LiMgFeO3 (Imm2, no. 44) by r²SCAN+U => magnetic moment per atom 0.00 μ_B/atom
MgCuAs (Pnma, no. 62) by DFT-r2SCAN => magnetic moment per atom 0.00 μ_B/atom
PbTi2O6 (Pbcn, no. 60) by DFT-r2SCAN => magnetic moment per atom 0.00 μ_B/atom
Ho6BiO12 (R-3, no. 148) by DFT-r2SCAN (remark: 4f moments left out) => magnetic moment per atom 0.05 μ_B/atom
SrGa2O4 (P21/c) by DFT-HSE06 => magnetic moment per atom 0.00 μ_B/atom
Ag3Cd2 (Fdd2) by DFT-r2SCAN => magnetic moment per atom 0.00 μ_B/atom
Li2HgSiSe4 (I-42m) by DFT-HSE06 => magnetic moment per atom 0.00 μ_B/atom
SrLa2O4 (Cmce, no. 64) by DFT-HSE06 => magnetic moment per atom 0.00 μ_B/atom